Calculated properties

Ag2HgSnSSe3 [Cm], Ga substituting for Hg, 1 in 4
functional: PET-OMat-S (machine-learned potential)
substitution energy: -0.66 eV

4Hc-TaSe2, carbon atom occupying a selenium lattice site (site 1 of 4), on 1 of 24 sublattice sites
functional: rev-vdW-DF2
remark: doubtful: it includes the strain energy of another functional's geometry
substitution energy: 2.65 eV

monoclinic GaIn6As7 [Cm], lead atom occupying an indium lattice site (site 6 of 6), on 1 of 18 sublattice sites
functional: rMS-RPBEl
remark: doubtful: it includes the strain energy of another functional's geometry
substitution energy: 0.97 eV

Te2As2S, antimony atom occupying a tellurium lattice site (site 1 of 2) in a sheet, on 1 of 12 sublattice sites
functional: DFT-PBEsol
substitution energy: 0.54 eV

monoclinic Zn4Pd4La3 [C2/m], platinum atom occupying a palladium lattice site (next to 3 La and 6 Zn), on 1 of 12 sublattice sites
functional: BLYP
remark: doubtful: it includes the strain energy of another functional's geometry
substitution energy: -0.50 eV

triclinic AgCN4H4 [P-1], mercury atom occupying a silver lattice site, on 1 of 4 sublattice sites
functional: HSE06+D3(BJ)
remark: doubtful: it includes the strain energy of another functional's geometry
substitution energy: 1.12 eV

orthorhombic Sr3GeO [Pnma], sulfur atom occupying an oxygen lattice site, on 1 of 8 sublattice sites
functional: DFT-PBEsol
substitution energy: 2.36 eV

monoclinic Ga3Cu11 [Pm], silicon atom occupying a gallium lattice site (site 1 of 2), on 1 of 6 sublattice sites
functional: OFR2
remark: doubtful: it includes the strain energy of another functional's geometry
substitution energy: 0.17 eV

AlB2-type HfB2 [P6/mmm], Te substituting for B, 1 in 16
functional: vdW-DF3-opt1
remark: doubtful: it includes the strain energy of another functional's geometry
substitution energy: 9.96 eV

D019 Ir3W [P63/mmc], ruthenium atom occupying an iridium lattice site, on 1 of 18 sublattice sites
functional: DFT (LDA)
remark: doubtful: it includes the strain energy of another functional's geometry
substitution energy: 0.00 eV

L12 TaCo3 [Pm-3m], Ag substituting for Co, 1 in 24
functional: PET-OMat-S (machine-learned potential)
substitution energy: 1.54 eV

monoclinic WNiO4 [P2/c], sodium atom occupying a tungsten lattice site, on 1 of 4 sublattice sites
functional: DFT-PBEsol
remark: not the ground state
substitution energy: 6.40 eV

trigonal GaGeO3 [P-31m], silicon atom occupying a gallium lattice site, on 1 of 6 sublattice sites
functional: MS2
remark: doubtful: it includes the strain energy of another functional's geometry
substitution energy: -0.32 eV

MgCN2 [R-3m], Na substituting for Mg, 1 in 16
functional: DFT (r2SCAN)
substitution energy: 3.04 eV

rutile SnO2, ruthenium atom occupying a tin lattice site, on 1 of 8 sublattice sites
functional: hybrid DFT (HSE06)
remark: doubtful: it includes the strain energy of another functional's geometry
substitution energy: 2.06 eV

tetragonal Al3Ru2 [I4/mmm], silver atom occupying an aluminum lattice site (next to 6 Al and 8 Ru), on 1 of 15 sublattice sites
functional: optB88-vdW
remark: doubtful: it includes the strain energy of another functional's geometry
substitution energy: 2.85 eV

211 MAX phase AlTa2C, tin atom occupying an aluminum lattice site, on 1 of 8 sublattice sites
functional: DFT-PBEsol
substitution energy: 0.57 eV

Rb2MoO2S2 [C2/c], Nb substituting for Mo, 1 in 4
functional: hybrid DFT (HSE06)
substitution energy: -0.33 eV

6R-TaS2 [R3m], chromium atom occupying a tantalum lattice site (site 1 of 2), on 1 of 8 sublattice sites
functional: hybrid DFT (HSE06)
remark: doubtful: it includes the strain energy of another functional's geometry
substitution energy: 0.48 eV

monoclinic AlCdCuTe3 [Cm], lead atom occupying a copper lattice site, on 1 of 6 sublattice sites
functional: DFT-PBEsol
remark: doubtful
substitution energy: 1.30 eV

monoclinic Nb3TaP4 [Cm], zirconium atom occupying a tantalum lattice site (site 2 of 2), on 1 of 4 sublattice sites
functional: hybrid DFT (HSE06)
substitution energy: -0.26 eV

tetragonal Al2RaTe4 [I422], cesium atom occupying a radium lattice site, on 1 of 4 sublattice sites
functional: DFT (r2SCAN)
substitution energy: 2.69 eV

cubic Sn2La2O7 [Fd-3m], cadmium atom occupying a tin lattice site, on 1 of 8 sublattice sites
functional: vdW-DF-C09
remark: doubtful: it includes the strain energy of another functional's geometry
substitution energy: 4.68 eV

triclinic Pb6MgS7 [P-1], antimony atom occupying a sulfur lattice site (site 4 of 4), on 1 of 14 sublattice sites
functional: DFT (r2SCAN)
substitution energy: 2.74 eV

tetragonal GaY2Si2 [P4/mbm], tin atom occupying a gallium lattice site, on 1 of 6 sublattice sites
functional: DFT-PBEsol
substitution energy: 0.09 eV

tetragonal In2LaMg6 [P4/mmm], cadmium atom occupying an indium lattice site, on 1 of 8 sublattice sites
functional: PET-OMat-S (machine-learned potential)
substitution energy: 0.17 eV

Ge11Si [C2], As substituting for Si, 1 in 4
functional: r²SCAN+rVV10
remark: doubtful
substitution energy: 0.48 eV

rhombohedral Cu4Pd3 [R-3], zinc atom occupying a copper lattice site (next to 8 Cu), on 1 of 16 sublattice sites
functional: hybrid DFT (HSE06)
remark: doubtful: it includes the strain energy of another functional's geometry
substitution energy: -0.68 eV

Sn2Si9C [P3m1], P substituting for Si (site 6 of 9), 1 in 27
functional: DFT (r2SCAN)
substitution energy: 0.46 eV

chalcopyrite-type SnZnP2, zirconium atom occupying a zinc lattice site, on 1 of 10 sublattice sites
functional: hybrid DFT (HSE06)
substitution energy: 0.85 eV

hexagonal PtTe [P63/mmc], manganese atom occupying a platinum lattice site, on 1 of 16 sublattice sites
functional: DFT (r2SCAN)
substitution energy: -0.56 eV

rhombohedral Ni3RuLa2 [R-3m], zirconium atom occupying a lanthanum lattice site, on 1 of 8 sublattice sites
functional: DFT (r2SCAN)
substitution energy: -0.14 eV